First-principles data

Compound & Symmetry & Functional & Full-core-hole (FCH) N 1s photoabsorption cross section at the lowest-energy peak [Mb] & Position of the first N K-edge XANES peak (full core hole) [eV] & N K-edge energy at the first inflection point (full core hole) [eV] & Energy of the strongest N K-edge peak (full core hole) [eV] \\
\hline
Pr$_{2}$NCl & P6$_{3}$/mmc, no. 194 & r2SCAN, with a whole hole & 1.837 & 397.67 & 397.2 & 397.7 \\